Calculated properties

According to hybrid DFT (HSE06), Fe substituting for Pt (next to 1 S, 1 Se and 4 Te) in Pt4SSe4Te3 (P1) (1 in 8) has a density of states within about 0.4 eV of the Fermi level of 0.158 states/eV per atom, a spin polarisation near the Fermi level of 1.70 %, a net spin moment of the cell of 0.943 μB and a largest spin moment on one atom of 1.575 μB.
At the v2-sregTM level, a neutral In-on-Y antisite in YCoIn5 (P4/mmm) (28-atom cell) shows a density of states within about 0.4 eV of the Fermi level of 0.478 states/eV per atom.
At the DFT-PBEsol level, Na substituting for V in ZnV2O4 (I41/amd) (1 in 8) (remark: not the ground state) shows a density of states within about 0.4 eV of the Fermi level of 0.582 states/eV per atom, a spin polarisation near the Fermi level of 81.57 %, a net spin moment of the cell of 11.98 μB and a largest spin moment on one atom of 1.518 μB.
According to r2SCAN+rVV10, a neutral Zr-on-Zn antisite in ZrCo2Zn (P4/mmm) (32-atom cell) has a density of states within about 0.4 eV of the Fermi level of 0.365 states/eV per atom.
At the hybrid DFT (HSE06) level, Fe₆Ga₆Hf (Immm) shows a density of states within about 0.4 eV of the Fermi level of 0.325 states/eV per atom, a spin polarisation near the Fermi level of -19.58 % and a largest spin moment on one atom of 2.897 μB.
At the HISS level, molybdenum at the tantalum position (MoTa) (12-fold site) in B₄Ta₃ (Immm) (substituted fraction x = 1/15) shows a density of states within about 0.4 eV of the Fermi level of 0.228 states/eV per atom.
According to DFT-PBEsol, silicon at the tin position (SiSn) (site 1 of 3) in MgMn₆Sn₆ (P6/mmm) (Si doping level: 5.56%) has a density of states within about 0.4 eV of the Fermi level of 0.609 states/eV per atom, a spin polarisation near the Fermi level of -28.27 %, a net spin moment of the cell of 39.13 μB and a largest spin moment on one atom of 2.308 μB.
At the DFT-PBEsol level, neutral nitrogen at an interstitial site (Nᵢ) in CaCu₄In (F4̄3m) (cell size N_atoms = 24) shows a density of states within about 0.4 eV of the Fermi level of 0.390 states/eV per atom.
At the DFT (LDA) level, a neutral Hf vacancy (next to 6 S) in Hf2NbS3Te3 (P3m1) (36-atom cell) shows a density of states within about 0.4 eV of the Fermi level of 0.600 states/eV per atom.
At the hybrid DFT (HSE06) level, the neutral nitrogen self-interstitial (Nᵢ) in LaN₂Rh₂Sr (P4̄m2) (cell size N_atoms = 24) shows a density of states within about 0.4 eV of the Fermi level of 0.343 states/eV per atom.
According to r2SCAN+rVV10, nickel at the platinum position (NiPt) in Al₂PtRu (P4/mmm) (substituted fraction x = 1/8) has a density of states within about 0.4 eV of the Fermi level of 0.175 states/eV per atom.
At the OFR2 level, MoTa₈ (I4/mmm) shows a density of states within about 0.4 eV of the Fermi level of 1.242 states/eV per atom.